First-principles data

Within ωB97M-V/C-PCM//B3LYP-D4, Si-Br cleavage in Si(SiH3)3-Br by F⁻ (halogen-etched Si cluster model, aqueous) (with 2 extra explicit water molecules and 1 M etchant, via an associative route) (remark: this method missed its lab check) is found to have a complexation free energy at 25 °C (reactant complex minus separated reactants) of 29.2 kJ mol⁻¹, a G(adduct intermediate) − G(separated reactants) at 25 °C of -64.8 kJ mol⁻¹ and a Gibbs energy ΔG of the post-reactive complex relative to the reactants at infinite separation (25 °C) of -70.5 kJ mol⁻¹.
the reaction in which H2O2 in water oxidizes the aluminum–arsenic bond of the AlAs model cluster AlCl2(H2O)-AsH2 (explicit solvation by 3 extra waters, 1 molar etchant, oxidation in more than one elementary step) was studied in PBE0-D3(BJ)/SMD//B3LYP-D4 (remark: this method missed its lab check; includes the metal's uptake of water; the metal may hold too few waters), where its complexation free energy at 25 °C (reactant complex minus separated reactants) equals -7.4 kJ mol⁻¹, its relative Gibbs free energy of transition state 1 (H transfer, 25 °C, separated reactants = 0) equals 24.7 kJ mol⁻¹, its ΔG_INT1 vs. separate reactants (bond unbroken, no new ligand other than H2O on the metal, 25 °C) equals -42.4 kJ mol⁻¹, its Gibbs energy at 25 °C of the second transition state, where the aluminum–oxygen bond forms, referenced to infinitely separated reactants equals -7.7 kJ mol⁻¹, its Gibbs free energy of the second intermediate (bond intact, new non-water ligand on the metal) relative to the separated reactants at 25 °C equals -28.6 kJ mol⁻¹ and its ΔG‡ of TS3 (step with 2 H transfers) with respect to the separated reactants at 25 °C equals -5.7 kJ mol⁻¹.